| Compound | Symmetry | System | Method | Remark | Result |
|---|---|---|---|---|---|
| In2Al2NSb3 | P-4m2, no. 115 | - | r2SCAN meta-GGA | - | volume 26.5 Å³/atom |
| Ta3Cr | P4/mmm, no. 123 | using the Ta3W cell parameters | LDA (VWN) | - | calculated band gap 0.00 eV |
| Ta2Ru3In | P4/mmm | - | PET-MAD-S 1.6 (machine-learned potential) | - | volume 16.2 Å³/atom |
| Cd3AlGa2Sb3Te3 | Cm, no. 8 | - | MVS | - | hole mass (harmonic mean over directions) 0.222 m_e |
| TiNb5 | Cmmm, no. 65 | under 10 GPa | DFT-LDA | - | calculated band gap 0.00 eV |
| LiMgP | P63mc, no. 186 | - | r2SCAN meta-GGA | - | hole mass (harmonic mean over directions) 0.527 m_e |
| CoNiPd | Imm2 | - | EAM (force field) | - | lowest optical phonon at the zone centre (negative if imaginary) 139.8 cm⁻¹ |
| Cu2CdSnS2Se2 | Fmm2, no. 42 | - | DFT (PBEsol) | - | lowest optical phonon at the zone centre (negative if imaginary) 49.61 cm⁻¹; mean lattice thermal conductivity at 300 K 5.391 W/(m K); mean lattice thermal conductivity at 300 K with a single isotope of each element 5.456 W/(m K) |
| Pb2BiNbO6 | P4/mmm, no. 123 | - | HSE06 hybrid DFT | - | calculated band gap 0.00 eV |
| LuInOSe2 | P4/nmm, no. 129 | - | MACE-MPA-0 (machine-learned potential) | - | lowest optical phonon at the zone centre (negative if imaginary) 24.97 cm⁻¹ |
| TaVSi4 | Cm, no. 8 | using the TaNbSi4 cell parameters | rMS-RPBEl | - | density of states within about 0.2 eV of the Fermi level 0.609 states/eV per atom |
| TlNbOBr4 | C2, no. 5 | shear strain of +5.4% between the [010] and [100] directions | HSE06 hybrid DFT | - | calculated band gap 1.77 eV |
| K4SnGeSe2Te2 | Pm | - | r2SCAN meta-GGA | without LO-TO splitting | highest zone-center phonon frequency 251 cm-1 |
| YGa3O6 | R3, no. 146 | - | r2SCAN meta-GGA | - | bulk modulus 191 GPa |
| Sc2ZnSnO6 | R3 | - | HSE06 hybrid DFT | - | volume 11.7 Å³/atom |
| CsKLiBi | R3m | - | HSE06 hybrid DFT | - | density 3.641 g/cm³; mean distance to the nearest neighbour 3.401 Å; lattice constant a 5.355 Å; mean distance from the Bi site to its 3 nearest neighbours 3.092 Å |
| CaCu2SiS4 | I-42m | - | DFT-LDA | - | volume 18.7 Å³/atom |
| Lu6In2O | Fm-3m, no. 225 | using the Y6In2O cell parameters | HSE06 hybrid DFT | - | density of states within about 0.2 eV of the Fermi level 0.716 states/eV per atom |
| ordered Ga0.75Al0.25P | P-4m2, no. 115 | +1.5% equibiaxial strain in (001), other strain components zero | HSE06 hybrid DFT | - | calculated band gap 2.22 eV |
| ordered Zr0.25Ti1.75N | Imm2, no. 44 | - | DFT-LDA | - | density of states within about 0.4 eV of the Fermi level 0.546 states/eV per atom |
| ordered KI0.25Cl0.25Br0.5 | I-4, no. 82 | +0.75% (001) biaxial strain | WC | - | calculated smallest direct gap 4.130 eV |
| Mo2TaVC4 | R-3m, no. 166 | - | DFT (PBEsol) | - | elastic constant C33 547.2 GPa; elastic constant C44 241.1 GPa; Poisson's ratio (Hill average) 0.260; longitudinal speed of sound in a polycrystal 7.879 km/s; transverse speed of sound in a polycrystal 4.490 km/s; elastic Debye temperature 689.3 K |
| NiAl2 | I4/mcm, no. 140 | - | WC | - | volume 13.7 Å³/atom |
| ordered Mg0.5Hg0.5SiP2 | I-4, no. 82 | - | PET-OMAD-S (machine-learned potential) | - | elastic constant C44 46.14 GPa; Poisson's ratio (Hill average) 0.310; longitudinal speed of sound in a polycrystal 5.560 km/s; transverse speed of sound in a polycrystal 2.917 km/s; elastic Debye temperature 353.5 K |
| ordered Mg0.5Zn0.5Se | R3m, no. 160 | -3.6% (0001) biaxial strain | r2SCAN meta-GGA | - | energy relative to the unstrained cell 22.79 meV/atom; mean in-plane stress, positive in tension -4.300 GPa |
| ordered PbGe3.5Si0.5 | Imm2, no. 44 | - | PET-OMAD-S (machine-learned potential) | - | elastic Debye temperature 233.2 K |
| Ba3PdAs4 | Immm, no. 71 | - | PET-OMAD-S (machine-learned potential) | - | lowest optical phonon at the zone centre (negative if imaginary) 52.11 cm⁻¹ |
| Hf2WB2 | P4/mbm, no. 127 | - | HSE06 hybrid DFT | - | density of states within about 0.2 eV of the Fermi level 0.352 states/eV per atom |
| ZrNi4Zn | F-43m, no. 216 | - | r2SCAN meta-GGA | - | phonon-limited resistivity at 300 K 31.9 μΩ cm |
| Y2ZnPt3 | R-3m, no. 166 | - | r2SCAN meta-GGA | - | formation energy -1.10 eV/atom |
| In2AlBAs4 | Amm2 | - | MACE-MPA-0+D3(BJ) (machine-learned potential) | - | volume 23.2 Å³/atom |
| PbCdS2 | R-3m | - | DFT (PBEsol) | - | formation energy -0.55 eV/atom |